Simulation summary

We ran CCSD(T)//PBE0-D3(BJ) on the gas-phase reaction TaF5 → TaF4 + F and found that its ΔrH(298 K) is 584.2 kJ/mol.

When polar orthorhombic (Pca21) Hf0.5Zr0.5O2 with Ge on 3.12% of the cation sites (stress-free, one quasi-random Zr16Hf15GeO64 cell) is calculated with r²SCAN (remark: not checked against measurements), the BH is 202 GPa and the polycrystalline shear modulus in the Hill approximation is 105 GPa.

We ran GGA-PBEsol on substitutional Os (Mo site) at the 1/2⟨111⟩ dislocation of edge character in Mo (molybdenum) (space group Im3̄m) (Burgers vector 1/2⟨111⟩, line along ⟨112⟩, glide plane (110), one defect per 7.7 Å of line) and found that its dNN(Os) in the bulk is 2.72 Å and its q_Löwdin(Os), bulk is 0.20 e.

When Taᵢ diffusion in 4H-silicon carbide (path: the lowest for long-range travel within one plane, charge 0) is calculated with HSE (remark: a rival form or path lies close; the supercell may bias an open shell's anisotropy; not checked against measurements), the lowest eigenvalue of the saddle-point elastic dipole tensor relative to the orientation-averaged ground state (positive for lattice expansion) is 0.5 eV, the middle eigenvalue of ΔP = P_saddle − ⟨P_ground state⟩, with ⟨ ⟩ the average over orientations (positive for lattice expansion) is 4.6 eV and the highest principal value of the activation elastic dipole tensor (saddle point minus orientation-averaged ground state, positive for expansion) is 10.8 eV.

We ran PBEsol on HSE06 geometries on a pair made of an oxygen vacancy defect and a carbon substitutional on oxygen in ferroelectric orthorhombic hafnium oxide (charge -1, spin 1/2, on the O site with 3 Hf at a mean 2.10 Å and the O site with 4 Hf at a mean 2.18 Å, about C1 symmetry) (remark: this charge is never the stable one; the electron may be partly the host's own) and found that its spin population summed over all C atoms is 0.07 electrons, its spin population summed over all Hf atoms is 0.62 electrons and its spin population summed over all O atoms is 0.31 electrons.

We ran r2SCAN+rVV10 on the etch step *TiF + *F → TiF2(g) (the Ti is an adatom, and takes F from the terrace) on (0001) surface of titanium carrying 7.6 F per nm² on the terrace (1.19 nm² cell) (remark: not checked against measurements; its electronic state is in doubt; r2SCAN+rVV10's magnetism here may be an artefact; the initial surface has a lower form; the open-shell product is less sure) and found that its ΔE_rxn (to separated products) is 4.26 eV.

When InGaZnO₄ (space group R3m) with 4% Al substitution on the In sublattice (4.9×10²⁰ cm⁻³) (crystal with Ga and Zn in separate layers, periodic array of neutral dopants, at the undoped r2SCAN lattice, no spin-orbit coupling) is calculated with TASK on r2SCAN geometries (remark: not checked against measurements), the no. of free carriers per dopant (host conduction or valence band) is 0.00.

When LuNi4P2 (space group P42/mnm) (r2SCAN structure) is calculated with HSE06 + Boltzmann transport with a constant mean free path (remark: the same calculation in r2SCAN missed its lab check), the weak-field ordinary Hall coefficient at 295 K with the magnetic field along the a axis is 4.00 ×10⁻¹⁰ m³/C, the low-field ordinary Hall coeff. (295 K, B ∥ c, n-type negative) is 6.75 ×10⁻¹⁰ m³/C and the 295 K ordinary Hall coeff. (low field, avg. over directions, − for electrons, + for holes) is 4.92 ×10⁻¹⁰ m³/C.

We ran optB88-vdW//r2SCAN+rVV10 on the reaction aniline → NHPh* + H* (by N-H scission, opening one of the surface's Si-N bonds) on β-Si₃N₄(0001) covered with Cl (6.0 nm⁻²) and NH (6.0 nm⁻²) (1.50 nm² cell) (remark: r2SCAN+rVV10 missed its lab check on barriers; a higher saddle may lie on the way) and found that its ETS − EIS, with the adsorbed state as initial state (IS) is 2.75 eV and its saddle-point energy relative to the isolated reactants is 2.24 eV.

We ran RPBE on V_Rh-V_Al divacancy in RhAl (rhodium aluminide) (space group Pm3̄m) (remark: the same calculation in r2SCAN missed its lab check on diffusion in compounds) and found that its migration energy barrier is 1.79 eV, its diffusion activation energy Q, E_f + Em, stoichiometric composition at 300 °C is 3.51 eV and its migration barrier Em (reference: lowest metastable intermediate on the minimum-energy path) is 1.65 eV.

We ran HSE06 on r2SCAN+rVV10 geometries on Fe in place of Li at the 180° domain wall on (11-20) in R3c LiNbO3 (the Y wall, charge +2, defect at (0.25, 0.25, 0.25) of the non-polar parent's rhombohedral cell, one defect per 82 Å² of wall) (remark: not checked against measurements; uncorrected for its images' field, which can attract the wall) and found that its activation energy for the domain wall to step through the defect (easier direction) is 0.755 eV, its Ea for the wall step through the defect, harder direction is 0.838 eV, its overall activation energy for the domain wall to cross the defect, easier direction is 0.841 eV and its ΔE_barrier for the DW to pass the defect, overall, harder direction is 0.868 eV.

When C on O's site next to interstitial H in α-quartz SiO2 (space group P3221) (charge 0, spin 1/2, about C1 symmetry, nucleus: Si with 3 O at 1.61 to 1.62 Å and 1 C at 1.80 Å, 1.8 Å from the atom with the most spin, mean of 2 alike) is calculated with HSE (remark: the isotropic part lacks core polarization), the isotropic hyperfine interaction with the ²⁹Si nucleus is 50.0 MHz and the ²⁹Si dipolar hyperfine coupling T (A∥ = a_iso + 2T) is -1.88 MHz.

When the gas-phase reaction Ga(SMe)3 → Ga(SMe)2 + SMe is calculated with PBE0-D3(BJ), the Ga-S internuclear distance to the outgoing ligand in the undissociated reactant is 2.182 Å, the Σ(Wiberg-Mayer bond orders) to the leaving ligand is 1.07, the relaxed force constant of the bond that breaks is 218 N/m, the sum of Bader atomic charges over the leaving ligand in the reactant is -0.42 e and the non-ZPE-corrected dissociation energy to fragments in their unrelaxed geometries is 333 kJ/mol.

We ran r2SCAN+rVV10 on EtOH adsorbed on Si0.5Ge0.5(100)-(2×1), with one Cl on each dimer atom (coverage 0.82 per nm², intact) (remark: not checked against measurements; one random arrangement of the alloy) and found that its E_ads (negative for stable adsorption) is -0.38 eV.

When the reaction SiH2* → SiH* + H* (decomposition of an adsorbed fragment; the group's H moves to a surface Si atom that is bonded to its site) bridging neighbouring atoms of two dimers in one row (Si and Si) on otherwise clean Si(001)-2×1, strained by +1.5% in its plane (2.44 nm² cell) is calculated with RPBE//r2SCAN+rVV10 (remark: r2SCAN+rVV10 missed its lab check on barriers; a bare dimer is flat rather than buckled in some state; a state with two lone dangling bonds may have a lower, spin-polarized form; on this stretched face a flat dimer may be lower), the forward reaction barrier, Ea,fwd is 0.82 eV and the reverse barrier height Eb,rev is 0.68 eV.

When calcium and hafnium co-doped AlN, rocksalt phase, at 25% and 25% of the cation sites, respectively (stress-free, one quasi-random Al24Ca12Hf12N48 cell) is calculated with r2SCAN+rVV10, the effective coordination number of N is 4.6 and the mean interatomic distance from N to its bonded neighbors is 2.116 Å.

When a vacancy of B in h-BN (space group P63/mmc) (at the measured lattice, charge -1, spin 1, about D3h symmetry) is calculated with PBEsol on HSE06 geometries (remark: such values missed their lab check; not corrected for spin contamination), the spin-spin contribution to the zero-field splitting D is 3038 MHz and the magnitude of the transverse zero-field splitting from dipolar spin-spin coupling alone is 0.00 MHz.

We ran HSE06 on r2SCAN+rVV10 geometries on polar orthorhombic ZrO₂ (space group 29) with a cation-site Ge fraction of 6.25% ((111) film at +2% biaxial strain, one quasi-random Zr30Ge2O64 cell, lowest unconstrained path found for polarization reversal in 32 formula units) (remark: not checked against measurements; the polar phase is strongly distorted; the path passes a structure below both polar states) and found that its polarization switching barrier is 0.9 meV per formula unit.

When an H atom (neighbours Zn at 1.81 Å (which has 3 O), Zn at 1.83 Å (2 O), Zn at 1.84 Å (3 O); nearest O at 2.83 and 2.91 Å) at an O vacancy holding one H (charge -1; as H on metal; the missing O was bonded to 4 Zn; nearest metals Zn at 1.8 Å, Zn at 1.8 Å, Zn at 2.2 Å, Zn at 2.7 Å and Zn at 3.3 Å) in amorphous Ga-Zn oxide (Ga:Zn = 1:5) is calculated with LAK on r2SCAN geometries (remark: such values missed their lab check, which had only other elements; a learned potential made the glass; metals trap two of the electrons, and in HSE06 such forms are almost never as stable as charge +1), the electric quadrupole coupling constant C_Q of the ²H nucleus is -0.039 MHz and the quadrupolar asymmetry parameter ηQ is 0.15.

We ran r²SCAN on an O atom (bonded to 2 In, 1 Ga and 1 Zn; 3.56 Å from the defect) at an O vacancy (charge 0; the missing O was bonded to 2 In and 1 Zn; nearest metals In at 1.3 Å, In at 2.2 Å, Zn at 2.8 Å, Ga at 3.2 Å and In at 3.5 Å) in amorphous In-Ga-Zn-O (In:Ga:Zn = 3:1:1) (remark: not checked against measurements; a learned potential made the glass; includes a lasting rearrangement of the glass; with the core hole its sign may differ) and found that its initial-state O 1s core-level binding energy shift relative to the O average in the defect-free film is 0.03 eV and its O 1s binding energy shift in the initial-state approximation, relative to the same atom without the defect is -0.27 eV.

When gaseous Rh(MeCp)(C4H6)⁺ (doublet, cation of: (butadiene)(methylcyclopentadienyl)rhodium) is calculated with ωB97X-D3(BJ), the min. Rh-C distance (centre to ligand) is 2.155 Å, the longest Rh–C distance from the central atom to a ligand is 2.218 Å and the C4H6-Rh-MeCp angle is 162 degrees.

We ran HSE on a Si dangling bond (backed by three Si, a centre of the Pb family) near the interface of SiO₂/Si(110) (0.9 Å into the Si from interface 2) (remark: one site in one model) and found that its total spin magnetization in charge state 0 is 1 μB, its d_min of the Si atom (bond to Si, q = 0) is 2.294 Å, its Q(Si) from IAO analysis, charge state 0 is -0.12 e and its largest Hirshfeld atomic magnetic moment, on Si, in charge state 0 is 0.54 μB.

We ran ωB97M-V//ωB97X-D3(BJ) on the gas-phase dissociation AlMe(NMe2) → Al(NMe2) + CH3 (remark: not checked against measurements) and found that its BDE at 0 K is 1.53 eV.

We ran RPBE on S diffusion along the Σ9 (221)[1-10] symmetric tilt grain boundary in fcc Ag (remark: the same calculation in r2SCAN missed its lab check) and found that its energy of S in the substitutional position above its ground-state configuration there is 0.00 eV, its relative energy of the substitutional S–vacancy pair on Ag sites, referenced to the most stable S state there is 0.19 eV and its relative energy of the S interstitial or interstitialcy, referenced to the most stable S state there is 0.12 eV.